[r2SCAN+rVV10] As2 Ba1 In1 Rb2 (Pmc21): electrons per atom (filled shells, Rb 4p) = 6.0, band centre from the Fermi level (filled shells, Rb 4p) = -13.03 eV, electrons per atom (filled shells, Ba 5p) = 6.0, band centre from the Fermi level (filled shells, Ba 5p) = -13.79 eV, electrons per atom (filled shells, In 5s) = 1.3, band centre from the Fermi level (filled shells, In 5s) = -5.62 eV
[r2SCAN+rVV10] AuInS2 (P21): electrons per atom (filled shells, Au 5d) = 9.6, band centre from the valence band top (filled shells, Au 5d) = -3.12 eV, electrons per atom (filled shells, In 5s) = 0.9, band centre from the valence band top (filled shells, In 5s) = -6.59 eV, electrons per atom (filled shells, In 5p) = 1.5, electrons per atom (filled shells, S 3p) = 4.6
[r²SCAN] Ir5 La2 Si4 (Fmmm): electrons per atom (filled shells, La 5d) = 2.1, band centre from the Fermi level (filled shells, La 5d) = -3.18 eV, electrons per atom (filled shells, La 4f) = 0.2, band centre from the Fermi level (filled shells, La 4f) = -2.33 eV, electrons per atom (filled shells, Ir 5d) = 8.1, band centre from the Fermi level (filled shells, Ir 5d) = -3.53 eV
[r2SCAN+U] Fe2 La1 O8 Sr3 (Amm2): electrons per atom (filled shells, O 2p) = 5.1, band centre from the valence band top (filled shells, O 2p) = -2.53 eV
[r2SCAN+rVV10] Cd1 Se1 Te1 Zn1 (I212121): electrons per atom (filled shells, Cd 4d) = 10, band centre from the valence band top (filled shells, Cd 4d) = -8.27 eV, electrons per atom (filled shells, Zn 3d) = 10, band centre from the valence band top (filled shells, Zn 3d) = -6.65 eV, electrons per atom (filled shells, Te 5s) = 1.9, band centre from the valence band top (filled shells, Te 5s) = -10.90 eV
[r²SCAN] niobium nitride (NbN) (P-62m): electrons per atom (filled shells, Nb 4d) = 3.5, band centre from the Fermi level (filled shells, Nb 4d) = -4.33 eV, electrons per atom (filled shells, N 2p) = 4.0, band centre from the Fermi level (filled shells, N 2p) = -5.84 eV
[r2SCAN+U] Na2InCrF8 (Cmmm): electrons per atom (filled shells, F 2p) = 5.6, band centre from the valence band top (filled shells, F 2p) = -3.46 eV
[r²SCAN] In5 Rh6 Ta1 (Cmmm): electrons per atom (filled shells, In 5p) = 2.1, band centre from the Fermi level (filled shells, In 5p) = -4.19 eV
[r²SCAN] Gd1 N3 W1 (P21/m): electrons per atom (filled shells, N 2p) = 4.1, band centre from the valence band top (filled shells, N 2p) = -2.48 eV
[r2SCAN+rVV10] C6H5O3N (P21): electrons per atom (filled shells, N 2p) = 3.5, band centre from the valence band top (filled shells, N 2p) = -6.72 eV
[r2SCAN+U] Cu1 Fe2 O14 P4 (P21/c): electrons per atom (filled shells, Cu 3d) = 9.2, band centre from the valence band top (filled shells, Cu 3d) = -1.88 eV, electrons per atom (filled shells, Fe 3d) = 5.6, band centre from the valence band top (filled shells, Fe 3d) = -6.14 eV, electrons per atom (filled shells, P 3p) = 1.1, band centre from the valence band top (filled shells, P 3p) = -5.81 eV
[r2SCAN+U] Ca1 Cu1 O8 W2 (P-1): electrons per atom (filled shells, Cu 3d) = 9.2, band centre from the valence band top (filled shells, Cu 3d) = -3.17 eV, electrons per atom (filled shells, W 5d) = 3.0, band centre from the valence band top (filled shells, W 5d) = -4.00 eV, electrons per atom (filled shells, O 2p) = 4.9, band centre from the valence band top (filled shells, O 2p) = -2.43 eV
[r²SCAN] Ir1 Ni3 Y4 (Pmm2): electrons per atom (filled shells, Y 4d) = 2.1, band centre from the Fermi level (filled shells, Y 4d) = -2.17 eV, electrons per atom (filled shells, Ni 3d) = 8.9, band centre from the Fermi level (filled shells, Ni 3d) = -1.80 eV, electrons per atom (filled shells, Ir 5d) = 8.2, band centre from the Fermi level (filled shells, Ir 5d) = -2.64 eV
[r²SCAN] Ca3 Pd8 Pt1 (R-3m): electrons per atom (filled shells, Pd 4d) = 9.4, band centre from the Fermi level (filled shells, Pd 4d) = -2.64 eV, electrons per atom (filled shells, Pt 5d) = 9.2, band centre from the Fermi level (filled shells, Pt 5d) = -3.09 eV
[r2SCAN+rVV10] I6 Na1 Sr2 Tl1 (R3): electrons per atom (filled shells, Tl 6s) = 2.0, band centre from the valence band top (filled shells, Tl 6s) = -3.64 eV, electrons per atom (filled shells, Tl 6p) = 1.0, electrons per atom (filled shells, I 5p) = 5.7, band centre from the valence band top (filled shells, I 5p) = -1.32 eV
[r²SCAN] Cu1 La3 Si2 (Pnma): electrons per atom (filled shells, Si 3p) = 3.1, band centre from the Fermi level (filled shells, Si 3p) = -1.77 eV
[r2SCAN+rVV10] Ho2(CO3)(OH)4 (P21/c): electrons per atom (filled shells, O 2p) = 4.9, band centre from the valence band top (filled shells, O 2p) = -2.45 eV
[r²SCAN] Ac2 Ir1 Mg1 O6 (P21/c): electrons per atom (filled shells, Ac 6d) = 1.1, band centre from the Fermi level (filled shells, Ac 6d) = -4.33 eV, electrons per atom (filled shells, Ac 5f) = 0.4, band centre from the Fermi level (filled shells, Ac 5f) = -3.96 eV, electrons per atom (filled shells, Ir 5d) = 6.6, band centre from the Fermi level (filled shells, Ir 5d) = -3.65 eV
[r²SCAN] CaLa4Mg5 (P4/mmm): electrons per atom (filled shells, La 5d) = 2.8, band centre from the Fermi level (filled shells, La 5d) = -1.09 eV, electrons per atom (filled shells, La 4f) = 0.1, band centre from the Fermi level (filled shells, La 4f) = -0.61 eV
[r2SCAN+rVV10] C6H5FN2O (P21/c): electrons per atom (filled shells, C 2p) = 2.7, band centre from the valence band top (filled shells, C 2p) = -5.28 eV, electrons per atom (filled shells, H 1s) = 0.6, band centre from the valence band top (filled shells, H 1s) = -6.27 eV, electrons per atom (filled shells, O 2p) = 4.5, band centre from the valence band top (filled shells, O 2p) = -4.45 eV
[r²SCAN] ScNiSb2 (P4/nmm): electrons per atom (filled shells, Sc 3d) = 1.9, band centre from the Fermi level (filled shells, Sc 3d) = -2.22 eV, electrons per atom (filled shells, Ni 3d) = 9.0, band centre from the Fermi level (filled shells, Ni 3d) = -1.93 eV, electrons per atom (filled shells, Sb 5s) = 1.7, band centre from the Fermi level (filled shells, Sb 5s) = -9.82 eV
[r²SCAN] CdZn3O4 (P3m1): electrons per atom (filled shells, Cd 4d) = 9.9, band centre from the valence band top (filled shells, Cd 4d) = -6.94 eV, electrons per atom (filled shells, Zn 3d) = 9.9, band centre from the valence band top (filled shells, Zn 3d) = -4.67 eV, electrons per atom (filled shells, O 2p) = 5.4, band centre from the valence band top (filled shells, O 2p) = -2.88 eV
[r2SCAN+rVV10] Co2 Nb1 Te3 (P21/m): electrons per atom (filled shells, Te 5p) = 4.3, band centre from the Fermi level (filled shells, Te 5p) = -3.52 eV
[r²SCAN] Sr2Pd4As3P (P-4m2): electrons per atom (filled shells, Pd 4d) = 9.3, band centre from the Fermi level (filled shells, Pd 4d) = -3.42 eV, electrons per atom (filled shells, As 4s) = 1.7, band centre from the Fermi level (filled shells, As 4s) = -11.30 eV, electrons per atom (filled shells, As 4p) = 3.8, band centre from the Fermi level (filled shells, As 4p) = -3.50 eV
[r²SCAN] Ag2 Ir2 La5 (Cmce): electrons per atom (filled shells, La 5d) = 2.2, band centre from the Fermi level (filled shells, La 5d) = -2.08 eV, electrons per atom (filled shells, La 4f) = 0.2, band centre from the Fermi level (filled shells, La 4f) = -1.96 eV, electrons per atom (filled shells, Ir 5d) = 8.0, band centre from the Fermi level (filled shells, Ir 5d) = -2.66 eV
[r²SCAN] Hf4 S1 Se5 (C2/m): electrons per atom (filled shells, Hf 5d) = 3.0, electrons per atom (filled shells, Se 4p) = 4.5, band centre from the Fermi level (filled shells, Se 4p) = -3.68 eV, electrons per atom (filled shells, S 3p) = 4.3, band centre from the Fermi level (filled shells, S 3p) = -7.04 eV
[r2SCAN+rVV10] Nb2 Se3 (C2/m): electrons per atom (filled shells, Nb 4d) = 4.2, band centre from the Fermi level (filled shells, Nb 4d) = -2.75 eV, electrons per atom (filled shells, Se 4p) = 4.3, band centre from the Fermi level (filled shells, Se 4p) = -3.55 eV
[r2SCAN+rVV10] Ga2 Hg1 Po4 (I-4): electrons per atom (filled shells, Hg 5d) = 10, band centre from the valence band top (filled shells, Hg 5d) = -7.06 eV, electrons per atom (filled shells, Ga 4s) = 1.2, band centre from the valence band top (filled shells, Ga 4s) = -6.51 eV, electrons per atom (filled shells, Ga 4p) = 1.9, band centre from the valence band top (filled shells, Ga 4p) = -4.24 eV
[r²SCAN] Fe4 Ni1 Pd3 (C2/m): electrons per atom (filled shells, Fe 3d) = 6.6, band centre from the Fermi level (filled shells, Fe 3d) = -3.15 eV, electrons per atom (filled shells, Ni 3d) = 8.8, band centre from the Fermi level (filled shells, Ni 3d) = -2.04 eV, electrons per atom (filled shells, Pd 4d) = 9.3, band centre from the Fermi level (filled shells, Pd 4d) = -3.55 eV
[r²SCAN] Fe1 Ni5 Pt6 (Cmmm): electrons per atom (filled shells, Fe 3d) = 6.4, band centre from the Fermi level (filled shells, Fe 3d) = -3.84 eV, electrons per atom (filled shells, Ni 3d) = 8.7, band centre from the Fermi level (filled shells, Ni 3d) = -2.07 eV, electrons per atom (filled shells, Pt 5d) = 9.0, band centre from the Fermi level (filled shells, Pt 5d) = -3.73 eV
[r2SCAN+rVV10] Cs6 Hf1 S4 (P63mc): electrons per atom (filled shells, Cs 5p) = 6.0, band centre from the Fermi level (filled shells, Cs 5p) = -11.35 eV, electrons per atom (filled shells, Hf 5d) = 2.8, electrons per atom (filled shells, S 3p) = 5.0, band centre from the Fermi level (filled shells, S 3p) = -4.48 eV
[r2SCAN+rVV10] Er6MnTe2 (P-62m): electrons per atom (filled shells, Er 5d) = 2.2, band centre from the Fermi level (filled shells, Er 5d) = -1.78 eV, electrons per atom (filled shells, Mn 3d) = 5.7, band centre from the Fermi level (filled shells, Mn 3d) = -2.67 eV, electrons per atom (filled shells, Te 5s) = 1.6, band centre from the Fermi level (filled shells, Te 5s) = -12.79 eV